Simulation summary

Cd14GeTe16(111) surface [P-42m]
functional: r2SCAN+rVV10
remark: may be polar
surface energy σ: 0.44 J/m^2